formula & system & theory & remark & result \\
\hline
α-quartz SiO2(10-10) with 7.6 vicinal silanols per nm² & etch step (*O)3Si(OH) + HCl(g) → (*O)2SiCl(OH) + *OH (HCl breaking the Si-O back bond), 1.31 nm² cell & HSE06-D3(BJ)//r2SCAN+rVV10 with a CCSD(T) cluster correction & r2SCAN+rVV10 missed its lab check on barriers & Ea (from the adsorbed state) 2.37 eV; ΔETS vs. isolated reactants 1.98 eV; back-reaction barrier 0.76 eV \\
(NH₂ + H)/Si(100)-(2×1) (one pair on each dimer, every NH₂ on the same side of the row) & etch step (*Si)2(*SiH)Si(NH2) + HF(g) + HF(g) → (*Si)2(*SiH)SiF + HF(g) + NH3(g) (HF replacing NH2, with a second HF as the proton's relay), 1.18 nm² supercell & HSE06-D3(BJ)//r2SCAN+rVV10 with a ωB97M-V cluster correction & r2SCAN+rVV10 missed its lab check on barriers; a higher saddle may lie on the way; the saddle covers only a later part of the step & Ea (from the adsorbed state) 0.36 eV; ΔETS vs. isolated reactants -1.16 eV; overall reaction barrier, taken as the greatest climb from any state to a later one on the energy profile including desorption 0.71 eV \\
adsorbate-free NiO(100) & etch step CF3I(g) → CF3 (near the surface, with no covalent bond to it) + I (on 2 Ni) (CF3I breaking its C-I bond), surface unit cell of 1.38 nm² & RPBE//r2SCAN+rVV10 & not checked against measurements; a structure isn't fully relaxed; no Hubbard U & Ea from the adsorbed state 0.90 eV; ΔETS (relative to the separated reactants) 1.16 eV; overall activation barrier (maximum energy increase from any state to a subsequent one) 1.19 eV \\
(0001) face of 4H-SiC with one hydrogen atom bonded to every surface silicon atom & etch step (*C)3Si• + CH3F(g) → (*C)3SiF + CH3(g) (the dangling bond taking F from CH3F), 0.98 nm² supercell & HSE06-D3(BJ)//r2SCAN+rVV10 with a CCSD(T) cluster correction & this method missed its lab check on barriers; a barrierless path may exist; on the hexagonally stacked one of this polytype's two terraces; semilocal DFT tends to lower or remove radicals' barriers & Ea (from the adsorbed state) 0.88 eV; ΔETS vs. isolated reactants 0.76 eV; activation energy of the reverse reaction starting from the adsorbed products 2.81 eV \\
fivefold-coordinated site on the α-AlF₃ (011̄2) surface & ligand transfer F* + SiCl3(CH3) → Cl* + SiFCl2(CH3), which hands Cl to a top Al atom (originally bonded to 5 F), surface unit cell of 1.92 nm² & ωB97M-V//r2SCAN+rVV10 & r2SCAN+rVV10 missed its lab check on barriers & Ea from the adsorbed state 0.29 eV; ΔETS (relative to the separated reactants) -0.55 eV; activation energy of the reverse reaction, measured from the adsorbed products 0.28 eV \\
H-terminated Ge(100)-(2×1) (one H per dimer atom) & etch step (*Ge)2(*GeH)GeF + HF(g) + H2O(g) → (*Ge)2GeF2 + *GeH2 + H2O(g) (HF breaking the Ge-Ge dimer bond, with H2O as the proton's relay), 1.28 nm² supercell & rev-vdW-DF2//r2SCAN+rVV10 & r2SCAN+rVV10 missed its lab check on barriers & Ea (from the adsorbed state) 1.27 eV \\
β-Si₃N₄(0001) surface terminated with 6.0 F and 6.0 NH per nm² & ligand transfer F* + SiCl(CH3)3 → Cl* + SiF(CH3)3, which hands Cl to a top Si atom (originally bonded to 3 N and 1 F), surface unit cell of 1.50 nm² & RPBE//r2SCAN+rVV10 & r2SCAN+rVV10 missed its lab check on barriers & Ea from the adsorbed state 3.02 eV; ΔETS (relative to the separated reactants) 3.25 eV; activation energy of the reverse reaction, measured from the adsorbed products 2.62 eV; effective barrier including desorption, defined as the largest rise from any state to a later state 3.25 eV \\
fluorinated wurtzite ZnO(10-10), with 11.9 F per nm² & ligand transfer F* + SiI(CH3)3 → I* + SiF(CH3)3, which hands I to a top Zn atom (originally bonded to 4 F and 1 O), 1.34 nm² cell & RPBE//r2SCAN+rVV10 & r2SCAN+rVV10 missed its lab check on barriers; a higher saddle may lie on the way; the surface is metastable, as it has a lower form & Ea from the adsorbed state 0.36 eV; ΔETS (relative to the separated reactants) 1.14 eV; activation energy of the reverse reaction, measured from the adsorbed products 1.85 eV \\
adsorbate-free GaP(110) & etch step (*P)2(*PF)GaF → the surface without it + GaF(g) (GaF leaving; once the site has reacted with 1 F2), surface unit cell of 1.25 nm² & rev-vdW-DF2//r2SCAN+rVV10 & not checked against measurements; a spin crossing wasn't calculated; a structure isn't fully relaxed; it's only for a move to another site; its electronic state is in doubt; the saddle may be that of another motion & barrier height 2.64 eV; activation energy of the reverse reaction, measured from the adsorbed products 1.17 eV \\
ZnF₂(110) with a single ZnF₂ unit added & ligand transfer F* + BCl3 → Cl* + BFCl2, which hands Cl to the added Zn atom (originally bonded to 5 F), surface unit cell of 1.65 nm² & r2SCAN+rVV10 & this method missed its lab check on barriers & Ea from the adsorbed state 0.19 eV; ΔETS (relative to the separated reactants) -1.37 eV; activation energy of the reverse reaction, measured from the adsorbed products 0.07 eV \\
adsorbate-free InAs(110) & etch step (*AsH)(*Cl)InCl2 → the surface without it + InCl3(g) (InCl3 leaving; once the site has reacted with 3 HCl), surface unit cell of 1.57 nm² & r2SCAN+rVV10 & not checked against measurements; it's only for a move to another site; the saddle may be that of another motion & barrier height 0.66 eV; activation energy of the reverse reaction, measured from the adsorbed products 0.66 eV; effective barrier including desorption, defined as the largest rise from any state to a later state 1.86 eV \\
Ni(111) at a terrace loading of 1.2 I/nm² & etch step *Ni + *I → NiI(g) (the Ni is an adatom, and takes I from the terrace), surface unit cell of 0.83 nm² & rev-vdW-DF2//r2SCAN+rVV10 & not checked against measurements & barrier height 0.11 eV; activation energy of the reverse reaction, measured from the adsorbed products 0.11 eV \\
W(110) covered by half a monolayer of O in threefold hollows, (2×1) ordered & etch step *W + *OH + HBr(g) → *W-Br + H2O(g) (HBr turning OH into H2O; once the site has reacted with 1 HBr), surface unit cell of 1.13 nm² & r2SCAN+rVV10 & not checked against measurements; a barrierless path may exist; a higher saddle may lie on the way; a lower path may exist; other bonds change too; the saddle covers only a later part of the step; the saddle covers only part of the step & Ea from the adsorbed state 0.32 eV; ΔETS (relative to the separated reactants) -0.22 eV; activation energy of the reverse reaction, measured from the adsorbed products 1.08 eV; effective barrier including desorption, defined as the largest rise from any state to a later state 0.73 eV \\
GaN(0001̄):H & reaction GaCl(g) + H* → GaHCl* (insertion in a surface bond) at a surface N atom, H coverage of 3/4 monolayer, surface supercell of 1.05 nm² & HSE06-D3(BJ)//r2SCAN+rVV10 & not checked against measurements & Ea from the adsorbed state 1.95 eV; energy of the transition state above the separated reactants 0.27 eV; reverse barrier height Eb,rev 1.33 eV \\
bare Pt(111) & reaction W(CO)5* → W(CO)4* + CO* (further dissociation; following W(CO)6 → W(CO)5* + CO*; the grafted W is bonded to four Pt of the surface), 1.07 nm² cell & rev-vdW-DF2//r2SCAN+rVV10 & not checked against measurements; its electronic state is in doubt & forward activation energy 0.21 eV; reverse barrier height Eb,rev 0.11 eV \\
(0001) surface of fluorinated α-Al₂O₃, 10.2 F atoms/nm² & ligand transfer F* + BCl3 → Cl* + BFCl2, which hands Cl to a top Al atom (originally bonded to 2 O and 2 F), surface unit cell of 1.37 nm² & r2SCAN+rVV10 & this method missed its lab check on barriers; a lower path may exist; the starting site has a lower form & Ea from the adsorbed state 0.07 eV; ΔETS (relative to the separated reactants) -0.43 eV; activation energy of the reverse reaction, measured from the adsorbed products 0.33 eV \\
(100) facet of HfF₄ & ligand transfer F* + Al(CH3)3 → CH3* + AlF(CH3)2, which hands CH3 to a top Hf atom (originally bonded to 6 F; already with 1 CH3 in place of as many F), surface unit cell of 1.52 nm² & rev-vdW-DF2//r2SCAN+rVV10 & r2SCAN+rVV10 missed its lab check on barriers; a higher saddle may lie on the way; a lower path may exist; the saddle may be that of another motion & Ea from the adsorbed state 0.46 eV; ΔETS (relative to the separated reactants) -0.42 eV; activation energy of the reverse reaction, measured from the adsorbed products 0.64 eV \\
hydroxylated m-HfO₂(1̄11) with 2.3 terminal and 2.3 bridging OH groups per nm² & reaction O-H* + W(NtBu)2(NMe2)2 → O-W(NtBu)2(NMe2)* + HNMe2 (first ligand exchange), surface cell area 1.31 nm² & HSE06-D3(BJ)//r2SCAN+rVV10 & r2SCAN+rVV10 missed its lab check on barriers; a lower path may exist & Ea from the adsorbed state 0.17 eV; energy of the transition state above the separated reactants -1.84 eV; reverse reaction barrier relative to the adsorbed product state 0.01 eV \\
bare GaSb(110) & etch step (*F)2GaF2 → the surface without it + GaF3(g) (GaF3 leaving; once the site has reacted with 3 F2), 1.58 nm² cell & r2SCAN+rVV10 & not checked against measurements; other bonds change too; the products lie above the transition state; the saddle covers only part of the step & barrier height 0.49 eV; effective barrier including desorption, defined as the largest rise from any state to a later state 1.96 eV \\
pristine AlAs(110) & reaction Si2H6(g) → SiH3* + SiH3* (dissociative adsorption; SiH3 goes to the Al atom and SiH3 to the As atom) at two bonded surface atoms (bare Al and bare As), 1.36 nm² surface cell & r2SCAN+rVV10 & this method missed its lab check on barriers & activation energy Ea measured from the adsorbed state 1.37 eV; ΔETS (vs. separated reactants) 0.59 eV; energy barrier in the reverse direction 1.57 eV; overall Ea (max. rise from any state to a later state) 1.37 eV \\
fluorinated beta-Ga₂O₃(010), 11.6 F/nm² & ligand transfer F* + BCl3 → Cl* + BFCl2, which hands Cl to a top Ga atom (originally bonded to 3 F and 2 O), surface unit cell of 1.37 nm² & HSE06-D3(BJ)//r2SCAN+rVV10 & r2SCAN+rVV10 missed its lab check on barriers; no saddle was found; the ligand ends on another atom; the surface is metastable, as it has a lower form & Ea from the adsorbed state 0.50 eV \\
amorphous GeSe2 & reaction Se-Se + CH3OH → Se-OCH3 + H-Se of one molecule with one Se-Se bond, at the bond with the lowest transition state found & PBE0-D3(BJ) on r2SCAN+rVV10 geometries & barely checked against measurements; a learned potential made the glass; probably about 0.2 eV too low, to judge by coupled cluster on molecules; a higher saddle may lie on the way & E_act with respect to the molecule's most favorable state next to the bond 1.76 eV \\
amorphous SiO₂ network averaging 1/6 OH group per Si atom (model stoichiometry Si₃₆O₇₅H₆) & reaction Si-OH + HBr → Si-Br + H2O of one molecule with one Si-OH bond, 3-bond average, typical sites & r2SCAN+rVV10 & barely checked against measurements; the glass is a bond-switching model; probably about 0.2 eV too low, to judge by coupled cluster on molecules; a higher saddle may lie on the way; at some sites a higher saddle may lie on the way & E_act with respect to the molecule's most favorable state next to the bond 0.98 eV \\
Ru(101̄0) at a terrace loading of 4.4 F/nm² & etch step *RuF2 + *F → RuF3(g) (the Ru is an adatom, and takes F from the terrace), surface unit cell of 0.92 nm² & rev-vdW-DF2//r2SCAN+rVV10 & not checked against measurements; its electronic state is in doubt; r2SCAN+rVV10's magnetism here may be an artefact & barrier height 0.09 eV; activation energy of the reverse reaction, measured from the adsorbed products 0.05 eV \\